| Formula | System | Theory | Remark | Initial-state chemical shift of the Ga 1s binding energy from its mean in the defect-free film [eV] | Initial-state ΔBE(Ga 1s) vs. the same atom without the defect [eV] |
|---|---|---|---|---|---|
| low-density a-InGaZnO4 (ρ = 5.53 g/cm³) | Ga atom (neighbours O at 1.80, 1.83, 1.86 and 1.87 Å; nearest metal Zn at 2.92 Å; 2.41 Å from the defect) at interstitial H (charge +1; as a hydroxyl; nearest metals Ga at 2.4 Å, In at 2.7 Å, Ga at 2.8 Å, Zn at 2.9 Å and Ga at 2.9 Å) | r2SCAN | not checked against measurements; a learned potential made the glass; without the cell's charged background, about 0.2 eV higher per unit of positive charge; with the core hole its sign may differ | 0.25 | 0.39 |
| amorphous Ga2O3 (a-Ga2O3) | Ga atom (bonded to 4 O; to 5 O without the defect; 2.44 Å from the defect) at an O vacancy (charge +2; the missing O was bonded to 3 Ga; nearest metals Ga at 1.8 Å, Ga at 2.2 Å, Ga at 2.4 Å, Ga at 2.4 Å and Ga at 3.2 Å) | r2SCAN | not checked against measurements; a learned potential made the glass; includes a lasting rearrangement of the glass; without the cell's charged background, about 0.2 eV higher per unit of positive charge; with the core hole its sign may differ | -0.08 | 0.12 |